First-principles data

crystal	symmetry	case	theory	remark	result
BP	P6$_{3}$/mmc, #194	2D slab, 2-layer stack	SCAN	-	electron affinity 4.64 eV
GeAsSe	-	neutral Ge vacancy (site 1 of 2) in a sheet, 24-atom cell	HSEsol	-	calculated widest gap near the Fermi level 1.394 eV; calculated gap between filled and empty levels 1.394 eV
CdCl2-type NiI$_{2}$	R$\bar{3}$m, #166	2D slab, 4-layer stack	LDA	not the ground state	largest spin moment on one atom 1.157 μB
MoSSe	-	neutral point defect Se$_\text{S}$ in a sheet, cell size N$_{atoms}$ = 36	HSE06	doubtful	ionization energy 5.74 eV